Formula & Symmetry & Method & Net magnetic moment [μB per atom] \\
\hline
Mn₁₇Si₂C₄ & P2₁/m, no. 11 & r2SCAN & 0.00 \\
CuAg₇F₁₂ & P1̄, no. 2 & r2SCAN+U & 0.00 \\
Rb2TcCl2F4 & C2/m & r2SCAN & 0.00 \\
Au₄PdMn & C2/m, no. 12 & r2SCAN & 0.00 \\
PaBaRb₂S₄ & P2/m, no. 10 & r2SCAN+rVV10 & 0.12 \\
Ga₂Co₂La & Fmmm, no. 69 & r2SCAN & 0.00 \\
BaY(PO4)2 & C2/m & r2SCAN & 0.08 \\
Am₆MnSi₂S₁₄ & P3, no. 143 & r2SCAN & 1.78 \\
FeMn₂₃O₃₂ & P1̄, no. 2 & r2SCAN+U & 0.34 \\
nickel(II) hexafluorosilicate & P3̄1c, no. 163 & r2SCAN+U & 0.00 \\
La5SnBi2 & Pbam & r2SCAN+rVV10 & 0.00 \\
MnBa₂As₂ & Ibam, no. 72 & r2SCAN+rVV10 & 0.00 \\